triclinic AuBiW2O8 in P-1 by HSE06 (remark: without LO-TO splitting) → highest phonon wavenumber at q = 0 (without LO–TO splitting) 937 cm⁻¹